DFT (PBEsol) gives the Mg5Au3 (100) surface [No. 140] (t_film = 10.6 Å) a density of states within about 0.2 eV of the Fermi level of 0.378 states/eV per atom. MACE-MPA-0 (machine-learned potential) gives LaAg4Al2 [No. 139] a bulk modulus of 79 GPa. MS-B86bl gives the (010) surface of Pd2PtGe2 [Cmc21] (20.4 Å film) a work function of 4.44 eV. r2SCAN+D3(BJ) gives tin-site zinc (Zn_Sn) in Sn6SiO8 [No. 119] (substituted fraction x = 1/12) a substitution energy of 0.58 eV. optB88-vdW predicts that gold-site cadmium (Cd_Au) in Y2AuZn [No. 123] (substituted fraction x = 1/8) has a density of states within about 0.4 eV of the Fermi level of 0.788 states/eV per atom. AM05 predicts that MgHg2ZnSe4 [No. 121] has an energy of formation of -0.59 eV per atom. HSE06 hybrid DFT gives the BaPd2Ge (11-20) surface [No. 194] (t_film = 8.8 Å) a calculated band gap of 0.00 eV. r2SCAN meta-GGA gives a neutral oxygen vacancy (V_O) (site 3 of 3) in Sc5NO5 [No. 12] (33 atoms per supercell) a density of states within about 0.4 eV of the Fermi level of 0.263 states/eV per atom. BEEF-vdW predicts that the PtAg5 (10-10) surface [No. 189] (t_film = 12.8 Å) has a work function of 4.52 eV. N12 predicts that the H2MnOCl2 (100) surface [No. 62] (t_film = 4.4 Å) has a calculated band gap of 1.48 eV. r2SCAN meta-GGA gives Cu substituting for Ag in La5Ag2Sb [I4/mcm] (1 in 8) a lattice constant a of 8.565 Å, a lattice constant c of 13.51 Å, a mean distance from the doped site to its 9 nearest neighbours of 3.169 Å and a change in volume per atom of -0.667 %. HISS+SOC predicts that SrPbSe2 [No. 123] has a mean electron mass of 0.08 electron masses.